DFT results

crystal, space group, case, functional, electron affinity [eV]
CdAlSbSe, R3m, "(11-20) surface, 19.5 Å film", r2SCAN, 4.0
BeAs2, P21/c, "(001) surface, 11.0 Å film", optB86b-vdW, 4.9